When isobutane adsorbed on α-cristobalite SiO2(101) with 4.9 single silanols per nm² (coverage 0.61 per nm², intact) is calculated with r2SCAN+rVV10 (remark: this method missed its lab check), the adsorption energy E_ads (negative = exothermic) is -0.36 eV.

When gaseous C2HF (name: fluoroacetylene) is calculated with ωB97M-V//ωB97X-D3(BJ) (remark: the ion is at best metastable), the contribution of carbon 2p atomic orbitals to the molecular orbital holding the excess electron in the relaxed anion is 62 %, the contribution of carbon 2s atomic orbitals to the molecular orbital holding the excess electron in the relaxed anion is 18 %, the contribution of fluorine 2p atomic orbitals to the molecular orbital holding the excess electron in the relaxed anion is 7 %, the excess-electron orbital weight outside the occupied free-atom shells (relaxed anion) is 13 % and the rms radius of the added electron's orbital at the anion equilibrium geometry is 1.8 Å.

We ran transition-state theory on HSE06-D3(BJ)//r2SCAN+rVV10 on (cyclopentadienyl)tris(dimethylamido)hafnium adsorbed on β-Si3N4(0001) with 6.0 OH/nm² and 6.0 NH/nm² (1.50 nm² cell) (remark: not checked against measurements; the slab has a lower form) and found that its Arrhenius activation energy of molecular desorption at 250 °C is 0.68 eV, its log10 of the rate constant for non-dissociative desorption in s⁻¹ at 150 °C is 10.9 and its log10 of the rate constant for non-dissociative desorption in s⁻¹ at 250 °C is 12.5.

We ran r2SCAN+rVV10 on 3-atom W cluster on the Ta(110) surface (lowest form found, unreacted with the surface) (remark: this method missed its lab check) and found that its average adatom–adatom binding energy per atom of the cluster, isolated-adatom reference (positive = attractive) is 0.47 eV, its ΔE for detaching one adatom to infinite separation on the surface is 0.92 eV, its energy per atom above the bulk-metal reference is 1.39 eV and its average energy per atom needed to remove all atoms of the cluster from the surface to vacuum as free atoms is 6.96 eV.